Computed values

The reaction Hf* + 4 F* + 2 SiI4(g) → HfF2I2(g) + 2 SiFI3(g) at the added Hf atom (originally bonded to 6 F) on HfF₄(100) with one added HfF₄ unit (1.52 nm² cell) was studied in ωB97M-V//r²SCAN+rVV10 (remark: r2SCAN+rVV10 missed its lab check on which materials etch), where its overall reaction energy per atom removed equals 1.67 eV.